Simulation summary

Task: estimate the DD-RSH-CAM result for a La-on-In substitution in bixbyite In2O3 (Ia-3) (Wyckoff 24d, CN = 6 (O), d_avg = 2.19 Å) (remark: less sure for a partly filled d or f shell; a charge may not be stable; the host's gap may be too wide).
Answer: trap level Et − Ev (+1/0) 1.21 eV and trap depth Ec − Et (+1/0) 2.47 eV

Q: What does rev-vdW-DF2 give for atomic O adsorbed on Ru(0001) precovered with 1.3 dmbd per nm² (1.59 nm² cell, dmbd: 2,3-dimethylbutadiene)?
A: The net atoms-in-molecules (AIM) charge of the adsorbate is -0.88 e, the adsorption-induced work function change is 0.03 eV and the wavenumber of the stiffest harmonic adsorbate mode is 470 cm-1.

Task: estimate the HSE06 on r2SCAN geometries result for an H atom (neighbours Zn at 1.75 Å (which has 3 O), In at 1.93 Å (5 O); nearest O at 2.72 and 2.92 Å) at an O vacancy holding one H (charge +1; as H on metal; the missing O was bonded to 2 In and 2 Zn; nearest metals In at 2.1 Å, Zn at 2.2 Å, In at 2.5 Å, Zn at 2.7 Å and Zn at 2.7 Å) in amorphous In-Zn-O with In:Zn = 1:3 (remark: such values missed their lab check, which had only other elements; a learned potential made the glass).
Answer: ²H quadrupole coupling constant C_Q 0.042 MHz and η (EFG) 0.60

Q: What does ωB97M-V//ωB97X-D3(BJ) give for dissociative electron capture by gaseous Si2Cl6 to give SiCl3⁻ and SiCl3 (remark: not checked against measurements)?
A: The thermodynamic energy threshold E_thr at 0 K is 0.33 eV.

Task: estimate the transition-state theory on rev-vdW-DF2//r2SCAN+rVV10 result for the reaction S-H* + HfCl4 → S-HfCl3* + HCl (first ligand exchange) on zinc-blende ZnS(110), with one H2S for each top Zn, a third of them split into SH and H (1.22 nm² surface cell) (remark: r2SCAN+rVV10 missed its lab check on barriers; the products lie above the transition state).
Answer: lg(r/s⁻¹) per free surface site, gas → TS, 1 Torr, 100 °C 2.6, lg(r/s⁻¹) per free surface site, gas → TS, 1 Torr, 200 °C 2.2, lg(r/s⁻¹) per free surface site, gas → TS, 1 Torr, 300 °C 2.0, lg(r/s⁻¹) per free surface site, gas → TS, 1 Torr, 400 °C 1.9, log10 k_ads→TS (k in s⁻¹) at 100 °C 3.7 and log10 k_ads→TS (k in s⁻¹) at 200 °C 5.6

Q: What does PBE0-D3(BJ)//ωB97X-D3(BJ) give for the gas-phase dissociative electron attachment e⁻ + W(CO)4(PF3) → W(CO)4 + PF3⁻ (remark: not checked against measurements)?
A: The thermodynamic energy threshold E_thr at 0 K is 2.05 eV.

Task: estimate the HSE06-D3(BJ)//r2SCAN+rVV10 result for (3-aminopropyl)triethoxysilane adsorbed on amorphous HfO2 surface with an OH density of 6.7 nm⁻² (1.19 nm² supercell) (remark: not checked against measurements; one patch of a glass that a learned potential made).
Answer: non-dissociative adsorption energy (negative if bound) -2.25 eV

Q: What does r2SCAN+rVV10 give for AlN (wurtzite), Mg content 16.7% and V content 8.33% of cation sites (stress-free, Al36Mg8V4N48 SQS supercell, one configuration, monodomain) (remark: not checked against measurements)?
A: The piezoelectric coefficient e33 is 1.62 C/m², the piezoelectric coefficient e31 is -0.54 C/m², the piezoelectric coefficient e15 is -0.24 C/m² and the e31,eff of a substrate-clamped thin film is -1.15 C/m².

Q: What does r2SCAN give for a Ga atom (bonded to 5 O; 2.74 Å from the defect) at an O vacancy holding one H (charge -1; as H on metal; the missing O was bonded to 1 In and 2 Ga; nearest metals Ga at 1.6 Å, Ga at 2.2 Å, In at 2.5 Å, Ga at 2.7 Å and Ga at 3.5 Å) in amorphous In-Ga-Zn oxide (In:Ga:Zn = 2:3:1) (remark: not checked against measurements; a learned potential made the glass; it may ionize in a larger cell; metals trap two of the electrons, and in HSE06 such forms are almost never as stable as charge +1; without the cell's charged background, about 0.2 eV higher per unit of positive charge; with the core hole its sign may differ)?
A: The ΔEB(Ga 1s, initial state) with respect to the pristine-film Ga average is -0.39 eV and the initial-state Ga 1s core-level binding energy shift relative to the same atom in the defect-free structure is -0.41 eV.

Task: estimate the r2SCAN result for Cd on Os's site at the I2 stacking fault on (0001) in Os (P63/mmc) (remark: not checked against measurements; the reference site may not be converged).
Answer: segregation energy at the site closest to the fault plane (negative = bound) -0.965 eV

Task: estimate the B2GP-PLYP-D3(BJ)//ωB97X-D3(BJ) result for the dissociative attachment process e + SnHI → I⁻ + SnH in the gas phase (remark: not checked against measurements).
Answer: thermodynamic energy threshold E_thr at 0 K -0.16 eV

Task: estimate the ωB97M-V//ωB97X-D3(BJ) result for the gas-phase dissociative ionization e⁻ + GaH3(SMe2) → GaH3 + Me2S⁺ + 2 e⁻ (remark: not checked against measurements).
Answer: thermodynamic energy threshold E_thr at 0 K 9.28 eV

Task: estimate the HSE06 result for interstitial Ir in wurtzite GaN (P63mc) (in its lowest form at each charge) (remark: not checked against measurements).
Answer: V_rel (q = 0) 22.9 Å^3, dE_f/dε for biaxial strain in the (001) plane, tension positive, q = 0 -435 meV/%, minimum ∂E_form/∂ε over orientations, uniaxial tension along [100] with lateral relaxation, charge state 0 -180 meV/% and dE_f/dε for uniaxial stress ∥ [100] (ε > 0 in tension, q = 0, max. over orientations) -87 meV/%

Task: estimate the r2SCAN+rVV10 result for perovskite SrTiO3 with 1 Hf for Ti in 4 formula units ((001) film clamped to the lattice of SrMoO3, space group P1, pseudocubic axes a ≤ b) (remark: not checked against measurements; for one orientation of the dopants; omits the quantum motion that keeps real SrTiO3 non-polar; includes local shifts around the defects).
Answer: average polar displacement of Ti along a 0.062 Å, mean Ti polar displacement ⟨ub⟩ 0.061 Å and c component of the average Ti polar displacement 0.072 Å

Q: What does transition-state theory on r2SCAN+rVV10 give for dichlorobis(cyclopentadienyl)hafnium adsorbed on a full inhibitor layer of (dimethylamino)trimethylsilane (bound by SiMe3(NMe2) + H* → SiC3H9* + C2H7N; 2.8 per nm²), less one molecule per cell, on amorphous SiO2 surface with an OH density of 4.1 nm⁻² (1.45 nm² supercell) (remark: not checked against measurements; one patch of a glass that a learned potential made; the slab has a lower form; with estimated vibrations)?
A: The kB T² d ln k_des/dT for molecular desorption at 250 °C is 0.74 eV, the log10 of the frequency factor for molecular desorption in s⁻¹ at 250 °C is 17.6, the common logarithm of k_des in s⁻¹ for the molecularly adsorbed species leaving intact at 150 °C is 8.9, the common logarithm of k_des in s⁻¹ for the molecularly adsorbed species leaving intact at 250 °C is 10.6 and the common logarithm of k_des in s⁻¹ for the molecularly adsorbed species leaving intact at 350 °C is 11.7.

Q: What does ωB97M-V//r2SCAN+rVV10 give for the reaction W(CO)6 → WC6O6* (in which the surface's Si-N bond parts) on amorphous Si3N4 with 4.3 NH2 and 4.3 NH per 100 Å² of surface (1.16 nm² supercell) (remark: not checked against measurements; its edge-sharing tetrahedra may be unusually reactive; one patch of a glass that a learned potential made; the slab has a lower form)?
A: The reaction energy to the adsorbed products, relative to the separated reactants is -0.91 eV.

Q: What does r2SCAN give for an O vacancy with 2 N in place of 2 O beside it near the interface of amorphous HfO2 on amorphous In2O3 (distance from interface 1 into the amorphous In2O3: 1.3 Å) (remark: one site in one model; one charge is only metastable; the glass itself may hold the carrier; a nearby site is lower; a lower state of another sort isn't counted; the same calculation in HSE06 missed its lab check)?
A: The defect level (+3/+2) above EV of a-In2O3 is -0.42 eV.

Q: What does ωB97X-D3(BJ) give for gaseous Ti(NMe2)2 (name: bis(dimethylamido)titanium)?
A: The centre-to-ligand Ti–N distance is 1.904 Å and the θ_N-Ti-N is 129 degrees.

Task: estimate the rev-vdW-DF2 result for a bilayer of α-In2Se3 (fourfold side down) in AbBcA CbBaC stacking (sites lettered from the bottom, anions in capitals) (remark: not checked against measurements; rough, as the gap is nearly or fully closed; a layer's own planes slip at some shifts, so it may keep its form only by symmetry).
Answer: valence band maximum with respect to the top-surface vacuum level -6.480 eV and conduction band edge Ec relative to the vacuum level on the upper side -6.534 eV

Task: estimate the LAK with a full core hole on r2SCAN geometries result for an O atom (neighbours Ga at 1.84 Å (which has 4 O), Zn at 1.94 Å (4 O), In at 2.14 Å (5 O)) in InGaZnO4 in a low-density amorphous state at 4.75 g/cm³ (pristine, quenched model 1, 1 eV broadening, energies calibrated against the measured ZnO peak) (remark: such values missed their lab check; a learned potential made the glass).
Answer: O K-edge absorption onset at a cross section of 0.25 Mb 531.53 eV, centre of gravity of the oxygen K-edge X-ray absorption spectrum over 528–548 eV 538.56 eV, O K-edge XANES peak energy (peak 1 of 4) 533.2 eV, energy of the 2nd of 4 maxima in the oxygen K-edge X-ray absorption spectrum 535.8 eV, energy of the 3rd of 4 peaks in the O K-edge XAS spectrum 543.4 eV and position of the 4th of 4 absorption peaks at the O K edge 546.2 eV

Q: What does a collision-limit estimate on PBE0-D3(BJ) give for the gas-phase reaction Ta(NEt)(OH)3 → Ta(NEt)(OH)2 + OH (remark: not checked against measurements)?
A: The upper-limit estimate of log10(k∞ / s⁻¹) at T = 200 °C is -37.5, the upper-limit estimate of log10(k∞ / s⁻¹) at T = 300 °C is -27.7 and the upper-limit estimate of log10(k∞ / s⁻¹) at T = 400 °C is -20.9.

Q: What does harmonic transition-state theory on optB88-vdW//rev-vdW-DF2 give for Sc(CH3)I2* → ScI2* + CH3* on Al/Sc-terminated Al3Sc(111) (remark: the same calculation in rev-vdW-DF2 missed its lab check on barriers)?
A: The log10 of the forward rate coefficient in s⁻¹ at 200 °C is 6.3, the log10 of the forward rate coefficient in s⁻¹ at 300 °C is 7.4, the log10 of the forward rate coefficient in s⁻¹ at 400 °C is 8.2 and the common logarithm of the rate constant of the back reaction in s⁻¹ per site, at 300 °C and unit coverages is 9.9.

Task: estimate the r2SCAN result for AlNi (Pm-3m) (uniaxial tension along [100] superimposed on a constant hydrostatic pressure of 4 GPa, other stress components relaxed, stress and strain relative to the hydrostatic state).
Answer: interatomic distance for the most elongated Ni–Ni neighbor pair under 0% tensile strain 2.840 Å, interatomic distance for the most elongated Ni–Ni neighbor pair under 1% tensile strain 2.869 Å, interatomic distance for the most elongated Ni–Ni neighbor pair under 2.5% tensile strain 2.911 Å, interatomic distance for the most elongated Ni–Ni neighbor pair under 5% tensile strain 2.982 Å, interatomic distance for the most elongated Ni–Ni neighbor pair under 7.5% tensile strain 3.053 Å and interatomic distance for the most elongated Ni–Ni neighbor pair under 10% tensile strain 3.124 Å

Q: What does LC-ωPBE-D3(BJ)/SMD//B3LYP-D4 give for the aqueous reaction HF + H7F2N3Si3 (SMILES F[Si]1(F)N[SiH2]N[SiH2]N1) → SiF3(NHSiH2NHSiH2NH2) (non-ionized species at 1 mol·L⁻¹ in pure water, solvent not modeled explicitly) (remark: checked against only a few measurements; the continuum hydrates HF too weakly)?
A: The G(products) − G(reactants) at 25 °C is -34.9 kJ mol⁻¹.